First-principles data

| crystal | space group | functional | G-modulus [GPa] | Young modulus [GPa] | Poisson's ratio (μ) | volumetric mass density [g/cm3] | bulk modulus of elasticity [GPa] | universal anisotropic index |
|---|---|---|---|---|---|---|---|---|
| Ba2Sn2Bi | Cmmm | r2SCAN+rVV10 | 17.5 | 45.0 | 0.29 | 6.62 | 34.5 | 1.6 |